At the AM05 level, Y2Pt3Cu (space group P6_3/mmc) shows an average DOS within approximately ±0.4 eV of the Fermi level of 0.425 states/eV per atom.
According to DFT-r2SCAN, a (100) film of BiAlO3 (about 8 Å thick (on the ordered crystal's own axes)) has a computed E_g of 2.8 eV.